Simulation summary

Within hybrid DFT (HSE06), Bi<sub>2</sub>O<sub>3</sub> (bismuth(III) oxide) (Pnma) is found to have a computed energy gap of 2.78 eV. Measurements on Bi2O3 (phase not stated) find a band gap of 2.8 eV (n-type electrode).

Within hybrid DFT (HSE06), Cs<sub>2</sub>InIO<sub>6</sub> (Fm-3m) is found to have a computed energy gap of 0.00 eV.

bracewellite (chromium oxide hydroxide) was studied in DFT-PBE, where its computed energy gap equals 1.61 eV. As measured, CrO(OH) (phase not stated) has an optical gap of 3.0 eV (n-type inner layer of passive film on Cr, pH 8.5 buffer, photocurrent spectroscopy).

K3Au3PbPo (R3m) was studied in r2SCAN+rVV10, where its computed energy gap equals 0.55 eV.

Within hybrid DFT (HSE06), sodium lutetium selenide (NaLuSe<sub>2</sub>) (R-3m) is found to have a computed energy gap of 2.71 eV.

Within DFT (r2SCAN), cryolite-type Na<sub>3</sub>TiF<sub>6</sub> is found to have a computed energy gap of 0.98 eV.

Within DFT-PBE, TaRu3C (Pm-3m) is found to have a computed energy gap of 0.00 eV.

Cs<sub>2</sub>SbBr<sub>6</sub> (R-3m) was studied in DFT (r2SCAN), where its computed energy gap equals 0.00 eV.

Within DFT-PBE, LaBi(BO<sub>3</sub>)<sub>2</sub> (P2<sub>1</sub>/m) is found to have a computed energy gap of 3.75 eV.

Within G0W0 with spin-orbit coupling, PdCl<sub>2</sub> (palladium chloride) (C2/c) is found to have a computed energy gap of 2.48 eV.

Tl3TaSe4 (I-43m) was studied in HSE06 with spin-orbit coupling, where its computed energy gap equals 2.35 eV.

Within G0W0 with spin-orbit coupling, bismuth gold iodide (BiAu<sub>3</sub>I<sub>6</sub>) (P312) is found to have a computed energy gap of 2.12 eV.

ordered Ta<sub>0.5</sub>Nb<sub>0.5</sub>SCl<sub>3</sub> (P-1) was studied in hybrid DFT (HSE06), where its computed energy gap equals 2.52 eV.

Within r2SCAN+U+rVV10, titanium vanadium bromide (TiVBr<sub>6</sub>) (P4<sub>2</sub>/m) is found to have a computed energy gap of 1.08 eV.

Within DFT (r2SCAN), scandium uranium hafnium nitride (Sc<sub>2</sub>UHfN<sub>4</sub>) (I4/mmm) is found to have a computed energy gap of 0.00 eV.

Within hybrid DFT (HSE06), lithium lutetium chloride (Li<sub>3</sub>Lu<sub>2</sub>Cl<sub>9</sub>) (P1) is found to have a computed energy gap of 6.36 eV.

potassium cadmium arsenide (KCd<sub>4</sub>As<sub>3</sub>) (R-3m) was studied in hybrid DFT (HSE06), where its computed energy gap equals 0.08 eV.

Within r2SCAN+D4, Si3H3OBr7·2H2O (P1) (no spin) is found to have a computed energy gap of 4.02 eV.

thallium indium sulfide (Tl<sub>3</sub>InS<sub>4</sub>) (P-3m1) was studied in r2SCAN+rVV10, where its computed energy gap equals 0.16 eV.

vaterite calcium carbonate (Ama2 model) was studied in DFT-PBE, where its computed energy gap equals 4.63 eV.

ordered MgSn<sub>0.5</sub>Ge<sub>0.5</sub>P<sub>2</sub> (I-4) was studied in r2SCANh, where its computed energy gap equals 2.35 eV.

Within DFT-PBE, lithium manganese vanadium chloride (Li<sub>2</sub>Mn<sub>3</sub>V<sub>2</sub>Cl<sub>12</sub>) (C2/m) is found to have a computed energy gap of 1.06 eV.

Cu3AlS3 (R-3) was studied in hybrid DFT (HSE06), where its computed energy gap equals 1.69 eV.

SrHgF3 (P-3m1) was studied in G0W0 with spin-orbit coupling, where its computed energy gap equals 3.72 eV.

LaTiO2N (Pnma) was studied in DFT-PBE, where its computed energy gap equals 0.75 eV.

Within r2SCAN+rVV10, moctezumite (PbUTe<sub>2</sub>O<sub>8</sub>) is found to have a computed energy gap of 2.12 eV.

barium lanthanum gold telluride (BaLaAuTe<sub>3</sub>) (Cmcm) was studied in hybrid DFT (HSE06), where its computed energy gap equals 1.38 eV.

intermetallic NbNi<sub>2</sub>Be<sub>2</sub> (I4/mmm) was studied in DFT (r2SCAN), where its computed energy gap equals 0.00 eV.

intermetallic LiBa<sub>2</sub>AgBi<sub>2</sub> (P-6m2) was studied in hybrid DFT (HSE06), where its computed energy gap equals 0.34 eV.

Cr(SO<sub>4</sub>)F (P4/n) was studied in r2SCAN+U, where its computed energy gap equals 2.81 eV.

Within r2SCANh, radium lead titanium oxide (Ra<sub>2</sub>PbTiO<sub>6</sub>) (Fm-3m) is found to have a computed energy gap of 2.56 eV.

HgF<sub>2</sub> (mercury(II) fluoride) (P-6m2) was studied in G0W0 with spin-orbit coupling, where its computed energy gap equals 2.21 eV.